DFT results

clean (001) face of HfO2 in the monoclinic phase, O atom (bonded to C, and to Hf of the surface) of intact adsorbed HCOOH, surface concentration Γ = 0.95 nm⁻²
functional: PBEsol ΔSCF on r2SCAN+rVV10 geometries
remark: its lab check passed, but had no case like this; the surface is metastable, as it has a lower form; at best metastable, as a reacted form is lower; a bond of the surface opens
binding energy Eb of the oxygen 1s level with respect to the vacuum level of the surface without adsorbates (calibrated to one measured line): 537.49 eV
O 1s BE shift from the substrate signal: 1.31 eV

α-quartz SiO2(10-10) with 7.6 vicinal silanols per nm², O atom (bonded to O and Si of the surface) of adsorbed atomic O, coverage 0.76 per nm²
functional: PBEsol ΔSCF on r2SCAN+rVV10 geometries
remark: its lab check passed, but had no case like this; at best metastable, as a reacted form is lower; a bond of the surface opens; less sure, as electrons probably drifted into a level that the hole pulls down
binding energy Eb of the oxygen 1s level with respect to the vacuum level of the surface without adsorbates (calibrated to one measured line): 539.16 eV
O 1s BE shift from the substrate signal: 1.08 eV